Calculated properties

According to DFT-PBE, VPtIn (space group Amm2) has a largest single-site spin moment (m_max) of 1.850 μB. At the DFT-PBE level, V3Al2B (space group P4132) shows a largest single-site spin moment (m_max) of 0.000 μB.